Calculated properties

crystal & symmetry & system & theory & remark & result \\
\hline
CaAgGaSb2 & P3m1 & +2% isotropic strain within the (0001) plane & MACE-MPA-0 (machine-learned potential) & - & atomic volume 28 Å³ per atom \\
Bi3SbTe6 & Pm & +1.5% isotropic strain within the (001) plane & PBE+D3(BJ) & - & first-shell Bi bond distance (max.) 3.257 Å; lattice strain perpendicular to the (001) planes -1.680 % \\
ordered Mg0.25Cd0.5Zn0.25Te & I-4 & +0.5% isotropic strain within the (001) plane & PET-OMat-S (machine-learned potential) & - & atomic volume 34 Å³ per atom \\
ordered W0.75Mo0.25Se0.5Te1.5 & Pm & - & r²SCAN+D3(BJ) & - & atomic volume 25 Å³ per atom \\
NaScCrO4 & P21 & - & PBE+U & - & magnetic moment 0.3 Bohr magnetons per atom \\
BiSbSe3 & R3m & - & LDA & doubtful: it includes the strain energy of another functional's geometry & formation energy from the elements -0.3 eV atom⁻¹ \\
CoCu & P-6m2 & - & PET-OMat-S (machine-learned potential) & - & formation energy from the elements 0.2 eV atom⁻¹ \\
IrCo2 & P-3m1 & +1.6% isotropic strain within the (0001) plane & LDA & - & electronic DOS in a window of about ±0.2 eV centered on the Fermi energy 1.044 states/eV per atom; spin polarization near the Fermi level -15.43 %; maximum site-projected spin moment 1.588 μ_B \\
ordered Sc0.5In0.5N & Pm & - & PBEsol & - & hole conductivity effective mass (directional harmonic mean) 0.569 m0 \\
InAl2P3 & Pmm2 & [010] axis strained uniaxially by +1% & r²SCAN & - & calculated band gap 1.8 eV \\
LaYCr2O6 & R3 & - & MACE-MPA-0 (machine-learned potential) & - & bulk modulus B 164 GPa \\
ordered WSe0.25Te1.75 & Pm & +1.5% isotropic strain within the (001) plane & LDA & - & electronic DOS in a window of about ±0.4 eV centered on the Fermi energy 0.298 states/eV per atom; strain-induced change in total energy 6.101 meV/atom; mean in-plane normal stress in the tension-positive convention 2.704 GPa \\
wurtzite GaN & P63mc & +4.5% biaxial strain in the (0001) plane & Tersoff (force field) & - & strain-induced change in total energy 56.54 meV/atom; mean in-plane normal stress in the tension-positive convention 16.75 GPa \\
NaSbSeTe & - & 2D slab, -1.2% uniaxial strain along the shortest lattice vector & RPBE & - & hole conductivity effective mass (directional harmonic mean) 0.326 m0; strain-induced change in total energy 0.895 meV/atom; in-plane uniaxial stress (+ tensile, − compressive) -0.764 N/m \\
rutile-type ZrO2 & P42/mnm & - & PBEsol & - & relative total energy (P21/c phase taken as zero) 76.01 meV/atom \\
Pt3PdGe2Si2 & Pm & -0.8% uniaxial strain along [100] & PBEsol & - & electronic DOS in a window of about ±0.2 eV centered on the Fermi energy 0.245 states/eV per atom; strain-induced change in total energy 0.494 meV/atom; σ (uniaxial, tension positive) -1.326 GPa \\
MgSnAs2 & P3m1 & - & PBEsol & - & formation energy from the elements -0.2 eV atom⁻¹ \\
Pr3ZnC & Pm-3m & on the lattice of Pr3CdC & r²SCAN & - & magnetic moment 1.5 Bohr magnetons per atom \\
In2GaSb2P & Imm2 & - & PBEsol & - & lowest zone-centre optic mode frequency (negative when imaginary) 32.70 1/cm \\
ordered Ba0.5Ca0.5HfO3 & Pmm2 & 4 GPa & PET-OMat-S+D3(BJ) (machine-learned potential) & - & atomic volume 14 Å³ per atom \\
CrNbCN & R3m & - & PBE & - & maximum site-projected spin moment 2.094 μ_B \\
Ge3Si & P-6m2 & -3% uniaxial strain along [0001] & LDA & without LO-TO splitting & top zone-centre optical mode 409 1/cm \\
ordered Si2.5Ge0.5C2 & R3m & 2.5 GPa & PBEsol & doubtful: the cell's symmetry or starting geometry may have kept it from a lower structure & relative volume variation 1.501 % \\
Zr2S3Se & P-3m1 & - & optB88-vdW & - & calculated band gap 0.0 eV \\